BaV2O2F8 (I-42d)
functional: HSE06
magnetic moment: 0.00 μB per atom

BiMnO(BO3) (Pnma)
functional: r²SCAN+U
shear modulus: 25 GPa
Young's modulus: 67 GPa

CsBiO (P-3m1)
functional: HSE06 with spin-orbit coupling
excess of the least direct gap over the band gap by HSE06 with spin-orbit coupling: 0.78 eV
narrowing of HSE06's band gap by spin-orbit coupling: -0.43 eV
band gap by HSE06 without spin-orbit coupling: 0.00 eV

Mo16Co13Si19(011) (Amm2), NSP calculation
functional: r2SCAN
surface energy: 2.34 J/m²

CeAgSe2 (I41md)
functional: HSE06
computed band gap: 1.50 eV

TiCrB4 (R-3m)
functional: r2SCAN
formation energy: -0.70 eV per atom

Mg2Ta7V2Be32C26 (R3m)
functional: r2SCAN
magnetic moment: 0.00 μB per atom

GeSb2Se7 (P-1)
functional: r²SCAN+rVV10
computed least direct gap: 0.47 eV

LiSc2TaO6 (Pmn21)
functional: r2SCAN
shear modulus: 76 GPa
Young's modulus: 196 GPa

Mg2VSe4F (Pm)
functional: r²SCAN+rVV10
formation energy: -1.49 eV per atom

Y2Zn2Se5 (C2/m)
functional: r²SCAN+rVV10
computed least direct gap: 2.10 eV

VTe4 (P4/mcc)
functional: HSE06
computed least direct gap: 0.64 eV